PBEsol gives BaTiO3 in the perovskite structure with 1 Sr and 1 Hf substituting for Ba and Ti, respectively, per 8 f.u. (single quasirandom configuration, fully relaxed at zero pressure) (remark: not checked against measurements) a relative energy ΔE referenced to 0.875 perovskite BaTiO3 and 0.125 perovskite SrHfO3 of 2.1 meV per formula unit.